Computed values

r²SCAN gives CuU3O10 in P-1 a root-mean-square displacement of Cu along one axis at 0 K of 0.043 Å, a root-mean-square displacement of U along one axis at 0 K of 0.027 Å and a root-mean-square displacement of O along one axis at 0 K of 0.064 Å.
r2SCAN + SOC predicts that n-type conduction in La2O7Ti2 in No. 12 has a thermoelectric power (TEP) at 900 K with doping of 1e+18 per cubic centimetre of -830 μV/K, a thermoelectric power (TEP) at 900 K with doping of 1e+19 per cubic centimetre of -631 μV/K, a thermoelectric power (TEP) at 900 K with doping of 1e+20 per cubic centimetre of -433 μV/K and a thermoelectric power (TEP) at 900 K with doping of 1e+21 per cubic centimetre of -233 μV/K.
r2SCAN+rVV10 gives AsGaSeSi in No. 156 (absolute temperature 600 K) a Λ_median of heat-carrying phonons of 65 nm, a median phonon group velocity (heat-carrying modes) of 2.5 km/s and a median phonon scattering time for heat-carrying modes of 22 ps.
r²SCAN predicts that BeLiP in No. 129 has a strongest IR peak position of 430 cm-1, a band strength A of the most intense IR absorption of 1037 km/mol, an IR intensity summed over all modes of 1804 km/mol and a frequency of the highest polar LO mode of 638 cm-1.
HSE06 gives O6Sr2WY in No. 14 a high-frequency dielectric constant ε_∞ of 4.43, a refractive index of 2.11, a Δn of 0.064, an optical reflectivity at photon energies below E_g of 0.127 and an α_el of 17.8 Å³ per formula unit.
r²SCAN gives Ba3Bi2(PO4)4 in C2/c a frequency of the highest polar LO mode of 1183 cm-1.
r2SCAN+rVV10 predicts that Hg3TeSe2 in Cc has a DOS at the Fermi level (SOC included) of 0.00 per eV per atom.
r²SCAN gives NdAg2In in Fm-3m a mean Nd on-site force constant of 115 N/m, a mean Ag on-site force constant of 47 N/m and a mean In on-site force constant of 62 N/m.
HSE06 + SOC predicts that n-type conduction in zincblende CdS in No. 216 has a maximum power factor divided by relaxation time at room temperature of 1.7 ×10¹⁰ W/(m K² s), a maximum power factor divided by relaxation time at 600 K of 4.6 ×10¹⁰ W/(m K² s) and a maximum power factor divided by relaxation time at 900 K of 8.2 ×10¹⁰ W/(m K² s).
r²SCAN predicts that Mg3Au in P-3c1 has a dν/dP of the highest-wavenumber mode of 7.7 cm-1/GPa, a Grueneisen coefficient of the highest-lying vibrational mode of 1.55, a minimum mode Grüneisen parameter γ_min (ω ≥ 50 cm-1) of 0.8 and a bulk modulus of 64 GPa.
r2SCAN+rVV10 predicts that I4O12Ti in No. 2 (remark: without LO-TO splitting) has a top zone-centre optical mode of 867 cm-1.
r²SCAN predicts that BiIn2O6Sc in No. 146 has a vibrational free energy at 50 K of 56 meV atom⁻¹, a vibrational free energy at 100 K of 54 meV atom⁻¹, a vibrational free energy at 200 K of 43 meV atom⁻¹, a vibrational free energy at 298 K of 24 meV atom⁻¹, a vibrational free energy at 600 K of -74 meV atom⁻¹ and a vibrational free energy at 1000 K of -259 meV atom⁻¹.
HSE06 + SOC gives SbScSe3 in No. 11 a Seebeck coefficient at zero doping and 600 K with 1/τ(E) ∝ DOS(E) of 450 μV/K and a Seebeck coefficient at zero doping and 900 K with 1/τ(E) ∝ DOS(E) of 294 μV/K.
r2SCAN+rVV10 predicts that F12GeTe2 in No. 58 has a root-mean-square displacement of Ge along one axis at 0 K of 0.040 Å, a root-mean-square displacement of Te along one axis at 0 K of 0.041 Å and a root-mean-square displacement of F along one axis at 0 K of 0.071 Å.
r2SCAN+U predicts that CoMgO4Sn in No. 74 (absolute temperature 600 K) has a third-order force as a percentage of the second-order force for classical thermal displacements of 22, a Γ_4ph as a percentage of Γ_total for heat-carrying phonons of 8 and a percentage contribution of tunneling to thermal conductivity of 6.
r2SCAN + SOC gives AgCdCuSe4Sn in No. 82 (remark: The undoped crystal's own electrons and holes change the coefficient by 10 μV/K or more up to 10¹⁹ per cm³ at 300 K, up to 10²⁰ at 600 K and up to 10²⁰ at 900 K, and the second set's often at heavier doping and lower temperature too. Those values, of which some even have their sign reversed, hang on the gap, and on giving electrons and holes the same relaxation time. r2SCAN usually makes a gap too narrow. HSE06 gives these bands a gap of 0.56 eV) a Seebeck coefficient along a at zero doping and T = 300 K of -76 μV/K, a Seebeck coefficient along a at zero doping and T = 600 K of -66 μV/K, a Seebeck coefficient along a at zero doping and T = 900 K of -70 μV/K, a thermopower S (undoped, c direction, 300 K) of -68 μV/K, a thermopower S (undoped, c direction, 600 K) of -57 μV/K and a thermopower S (undoped, c direction, 900 K) of -45 μV/K.
HSE06 + SOC predicts that n-type conduction in AgFSSr in No. 129 has a thermoelectric power (TEP) at 900 K with doping of 1e+18 per cubic centimetre of -517 μV/K, a thermoelectric power (TEP) at 900 K with doping of 1e+19 per cubic centimetre of -321 μV/K and a thermoelectric power (TEP) at 900 K with doping of 1e+20 per cubic centimetre of -144 μV/K.
r²SCAN gives Ga2MnSe4 in No. 82 a root-mean-square displacement of Mn along one axis at 298 K of 0.118 Å, a root-mean-square displacement of Ga along one axis at 298 K of 0.106 Å and a root-mean-square displacement of Se along one axis at 298 K of 0.107 Å.
r2SCAN+rVV10 and r2SCAN gives Mg3Se2S in Cc a highest electromechanical coupling k² in the thickness-shear mode of 4.5 %, a maximum clamped-film piezoelectric constant e_31,f of 0.28 C/m² and a maximum energy harvesting figure of merit of 1.4 GPa.
r2SCAN + SOC predicts that n-type conduction in C2H5KN3O3PS2 in No. 2 (remark: The electrons are so heavy that they may hop rather than move in bands, which the calculation assumes) has a maximum power factor divided by relaxation time at room temperature of 4.4 ×10¹⁰ W/(m K² s), a maximum power factor divided by relaxation time at 600 K of 5.0 ×10¹⁰ W/(m K² s) and a maximum power factor divided by relaxation time at 900 K of 4.7 ×10¹⁰ W/(m K² s).
r²SCAN predicts that Ga3AlN4 in P-43m has a largest phonon frequency in the Brillouin zone of 792 cm-1, a maximum longitudinal phonon frequency at the Gamma point of 792 cm-1, an average phonon frequency ⟨ω⟩ of 449 cm-1, a Debye temperature from the mean phonon frequency of 861 K, a largest phonon band gap of 138 cm-1 and a vibrational energy at 0 K of 83.5 meV atom⁻¹.
r²SCAN gives rhombohedral GaLaO3 in No. 167 (absolute temperature 300 K) a third-order force as a percentage of the second-order force for classical thermal displacements of 15, a Γ_4ph as a percentage of Γ_total for heat-carrying phonons of 18 and a percentage contribution of tunneling to thermal conductivity of 16.
r²SCAN predicts that Sr2ZrO4 in Pbam has a calculated E_g^dir of 4.07 eV.
r²SCAN gives FeV2Se4 in Cm (at 300 K) a κ_ph ∥ a of 2.4 W/mK, a κ_lat (b axis) of 3.5 W/mK and a c-axis phonon thermal conductivity k_ph of 2.3 W/mK.
r2SCAN and r2SCAN+rVV10 predicts that BaLa2Se4 in No. 122 has a refractive index for light polarized perpendicular to the c axis of 2.742 and a refractive index n_c (E ∥ c) of 2.702.
r2SCAN+U gives Rb3MnO3 in P21/c a vibrational free energy at 50 K of 40 meV atom⁻¹, a vibrational free energy at 100 K of 35 meV atom⁻¹, a vibrational free energy at 200 K of 16 meV atom⁻¹, a vibrational free energy at 298 K of -14 meV atom⁻¹, a vibrational free energy at 600 K of -144 meV atom⁻¹ and a vibrational free energy at 1000 K of -375 meV atom⁻¹.
r²SCAN predicts that anti-rutile NTi2 (absolute temperature 300 K) (remark: metallic, and in good metals electrons carry most of the heat; the lattice part leaves out scattering by electrons, so may be too high) has an electronic thermal conductivity κ_e at room temperature estimated using the Wiedemann-Franz law of 32 W/mK, a κ_ph ∥ a of 48 W/mK, a κ_lat (b axis) of 48 W/mK and a c-axis phonon thermal conductivity k_ph of 61 W/mK.
r²SCAN predicts that MoN2 in No. 187 has a mean Mo on-site force constant of 623 N/m and a mean N on-site force constant of 391 N/m.
HSE06 + SOC predicts that n-type conduction in AlFNaO4P in No. 15 has a thermoelectric power (TEP) at 600 K with doping of 1e+18 per cubic centimetre of -487 μV/K, a thermoelectric power (TEP) at 600 K with doping of 1e+19 per cubic centimetre of -292 μV/K and a thermoelectric power (TEP) at 600 K with doping of 1e+20 per cubic centimetre of -119 μV/K.
r2SCAN+U gives BaFeNi3O8 in No. 12 a largest phonon frequency in the Brillouin zone of 655 cm-1, a maximum longitudinal phonon frequency at the Gamma point of 650 cm-1, an average phonon frequency ⟨ω⟩ of 397 cm-1, a Debye temperature from the mean phonon frequency of 762 K, a largest phonon band gap of 0 cm-1 and a vibrational energy at 0 K of 73.9 meV atom⁻¹.
r²SCAN predicts that Be3Se4Zn in No. 215 (absolute temperature 300 K) has a Λ_median of heat-carrying phonons of 170 nm, a median phonon group velocity (heat-carrying modes) of 2.8 km/s and a median phonon scattering time for heat-carrying modes of 54 ps.
r2SCAN+rVV10 and r2SCAN predicts that Sb2SeTe2 in No. 160 has a longitudinal e_max of 1.93 C/m², a largest longitudinal piezoelectric modulus d of 58.3 pC/N, a highest shear-mode piezoelectric charge coefficient of 113 pC/N, an abs(d_h) of 18.8 pC/N, a maximum longitudinal g coefficient of 94.6 mV m/N and a largest electromechanical coupling k_t² of 6.1 %.